With PBE+D3(BJ), we obtain for the point defect Cl_S in MoVS2Se2 (#187) (1-in-8 replacement) a net magnetic moment of the simulation cell (spin only) of 0.002 μB and a maximum spin magnetic moment on a single atom of 0.000 μB.

With PBEsol, we obtain for the point defect As_Ge in GeSi11 (#156) (1-in-4 replacement) (remark: doubtful) a net magnetic moment of the simulation cell (spin only) of 0.181 μB and a maximum spin magnetic moment on a single atom of 0.005 μB.

With PBE, we obtain for the neutral point defect V_Mg (site 2 of 4) in ordered MgS0.25Te0.75 (#156) (supercell of 32 atoms) (remark: doubtful: the moment doesn't fit the electron count, so bands are partly filled on this k-mesh) a net magnetic moment of the simulation cell (spin only) of 0.606 μB and a maximum spin magnetic moment on a single atom of 0.111 μB.

With PBE+D3(BJ), we obtain for the point defect Si_Ga in In3GaTeSe3 (#156) (1-in-4 replacement) (remark: doubtful) a net magnetic moment of the simulation cell (spin only) of 0.333 μB and a maximum spin magnetic moment on a single atom of 0.029 μB.

Calculations on N substituting for O (next to 2 Al and 2 Y) in YAlO3 (R32) (16.7% N) with mBJ yield a net magnetic moment of the simulation cell (spin only) of 1 μB and a maximum spin magnetic moment on a single atom of 0.566 μB.

With r2SCAN, we obtain for Ti substituting for Nb in LiNbO2 (P63/mmc) (25% Ti) a net magnetic moment of the simulation cell (spin only) of 1 μB and a maximum spin magnetic moment on a single atom of 0.791 μB.

Calculations on a neutral Na vacancy (4-fold site) in Na2SO4 (Cmcm) (28-atom cell) with PBEsol yield a net magnetic moment of the simulation cell (spin only) of 0.976 μB and a maximum spin magnetic moment on a single atom of 0.075 μB.

With r²SCAN+D3(BJ)-ATM, we obtain for the neutral point defect V_Sn in ordered Sn0.5Si0.5O2 (#20) (supercell of 24 atoms) a net magnetic moment of the simulation cell (spin only) of 4 μB and a maximum spin magnetic moment on a single atom of 0.686 μB.

With PBE, we obtain for the point defect Sc_Zr in ordered Hf0.5Zr0.5O2 (#31) (1-in-4 replacement) (remark: doubtful) a net magnetic moment of the simulation cell (spin only) of 0.000 μB and a maximum spin magnetic moment on a single atom of 0.000 μB.

With r2SCAN, we obtain for the point defect Co_Ge in wurtzite GeC (#186) (1-in-24 replacement) a net magnetic moment of the simulation cell (spin only) of 1 μB and a maximum spin magnetic moment on a single atom of 0.791 μB.

Calculations on the neutral point defect Bi_i in BiTeCl (#186) (biaxial ε∥ = -1%, (0001) plane in the ordered lattice's basis, cell size 24 atoms) with PBEsol+D3 (remark: doubtful: the moment doesn't fit the electron count, so bands are partly filled on this k-mesh) yield a net magnetic moment of the simulation cell (spin only) of 0.808 μB and a maximum spin magnetic moment on a single atom of 0.355 μB.

With PBEsol, we obtain for the neutral point defect V_Mg (site 2 of 2) in ordered Mg0.375Zn0.625Te (#25) (supercell of 32 atoms) (remark: doubtful: the moment doesn't fit the electron count, so bands are partly filled on this k-mesh) a net magnetic moment of the simulation cell (spin only) of 1.334 μB and a maximum spin magnetic moment on a single atom of 0.136 μB.

With PBE, we obtain for the neutral point defect As_i in GaAl3As2SbP (#6) (supercell of 32 atoms) (remark: doubtful) a net magnetic moment of the simulation cell (spin only) of 0.332 μB and a maximum spin magnetic moment on a single atom of 0.063 μB.

With r2SCAN, we obtain for the neutral point defect H_i in ReO3-type ScF3 (supercell of 32 atoms) a net magnetic moment of the simulation cell (spin only) of 1 μB and a maximum spin magnetic moment on a single atom of 0.382 μB.

Calculations on the neutral point defect V_As (next to 1 Al and 3 Ga) in CuPt-ordered Ga0.5Al0.5As (supercell of 64 atoms) with PBE (remark: doubtful) yield a net magnetic moment of the simulation cell (spin only) of 0.500 μB and a maximum spin magnetic moment on a single atom of 0.029 μB.

Calculations on Mn substituting for Zn in CdZnTe2 (R3m) (25% Mn) with r2SCAN yield a net magnetic moment of the simulation cell (spin only) of 5 μB and a maximum spin magnetic moment on a single atom of 4.291 μB.